Formula, Space group, System, Method, Longest distance from Ge to its first shell of neighbours [Å], Mean transverse strain [%]
Pt5Ni3Ge2Si6, "Pm, no. 6", +0.75% uniaxial deformation along [100], PBE, 2.873, -0.236